| Compound | Space group | Case | Functional | Remark | Maximum zone-center phonon frequency (no LO-TO splitting) [cm^-1] |
|---|---|---|---|---|---|
| cubic IrPdCuAl | F-43m, No. 216 | - | SOGGA11 | without LO-TO splitting | 276 |
| Ti2SnC | R3m | - | PET-OMat-S (machine-learned potential) | without LO-TO splitting | 605 |
| monoclinic Li₂GeSe₃ | Cc, No. 9 | - | GGA-PBEsol | without LO-TO splitting | 383 |
| omega-phase Nb | - | +1.5% uniaxial strain along [1-100] | GGA-PBEsol | without LO-TO splitting | 198 |
| orthorhombic ordered Cd₀.₂Hg₀.₆Zn₀.₂Se | Imm2, No. 44 | at 2 GPa | SOGGA11 | without LO-TO splitting | 201 |
| trigonal ordered Mo₀.₅W₀.₅SiC₂ | P3m1, No. 156 | - | HSE | without LO-TO splitting | 840 |
| tetragonal Ir₂CdGa | P4/mmm, No. 123 | - | GGA-PBEsol | without LO-TO splitting | 226 |
| hexagonal CrGe₂ | P6₂22, No. 180 | - | r²SCAN | without LO-TO splitting | 292 |
| tetragonal GdCuOSe | P4/nmm, No. 129 | - | HSEsol | without LO-TO splitting | 517 |
| tetragonal CdSc₂SiN₄ | I-42m, No. 121 | at 10 GPa | r²SCAN | without LO-TO splitting | 838 |
| orthorhombic TaPt | Pmma, No. 51 | - | GGA-PBEsol | without LO-TO splitting | 181 |
| hexagonal MgPtP | P-6m2, No. 187 | - | SevenNet-l3i5 (machine-learned potential) | without LO-TO splitting | 296 |
| Hg4S3Te | Amm2 | - | Stillinger-Weber (force field) | without LO-TO splitting | 340 |
| AgAl3 | Pmmm | - | LDA | without LO-TO splitting | 301 |
| orthorhombic MnCo | Pmma, No. 51 | -0.5% biaxial strain in the (001) plane | GGA-PBEsol | without LO-TO splitting | 332 |
| L12 Pt₃Cd | - | +0.8% biaxial strain in the (001) plane | PET-MAD-S 1.6 (machine-learned potential) | without LO-TO splitting | 185 |